Calculated properties

cubic SrF2 [Fm-3m] was studied in r2SCAN meta-GGA, where its G equals 36 GPa and its Young's modulus E equals 92 GPa. As measured, it has a shear modulus of 35 GPa and a Young's modulus of 89 GPa. Within r2SCAN meta-GGA, Ca3AsP2 [P-62m] is found to have a G of 34 GPa and a Young's modulus E of 84 GPa. Within r²SCAN+rVV10, ZnInPSe [R3m] is found to have a G of 30 GPa and a Young's modulus E of 79 GPa. Within r²SCAN+rVV10, chalcopyrite CdGeP2 is found to have a G of 39 GPa and a Young's modulus E of 99 GPa. V5Se2S6 [C2/m] was studied in r2SCAN meta-GGA, where its G equals 48 GPa and its Young's modulus E equals 118 GPa. Within r2SCAN meta-GGA, FeRh4Al5 [P4/mmm] is found to have a G of 124 GPa and a Young's modulus E of 305 GPa. TiFe14Al [Cmmm] was studied in r2SCAN meta-GGA, where its G equals 76 GPa and its Young's modulus E equals 197 GPa. Within r²SCAN+rVV10, BiInTe [P21/m] is found to have a G of 15 GPa and a Young's modulus E of 38 GPa. Sr3Ga2O6 [I4/mmm] was studied in r²SCAN+rVV10, where its G equals 63 GPa and its Young's modulus E equals 163 GPa. Within r2SCAN meta-GGA, Fe4CoSi [P4/mmm] is found to have a G of 102 GPa and a Young's modulus E of 261 GPa. Within r2SCAN meta-GGA, Ba2Ca2As2O [I4/mmm] is found to have a G of 34 GPa and a Young's modulus E of 82 GPa. Li2PdCl4 [Cmce] was studied in r2SCAN meta-GGA, where its G equals 16 GPa and its Young's modulus E equals 40 GPa.